According to HISS, interstitial carbon near the interfaces of SiO2 on the polar basal faces of 4H-SiC (0.6 Å into the amorphous SiO2 from interface 2, the C face, (000-1), of 4H-SiC against SiO2, bonded to 1 C + 2 O at charge +2, bonded to 1 C + 1 H + 1 O + 1 Si at charge -2) (remark: one site in one model; one charge is only metastable; includes a wider rearrangement of the stack; the same calculation in HSE06 missed its lab check) has a 0/-1 CTL referenced to the 4H-SiC VBM of 4.01 eV.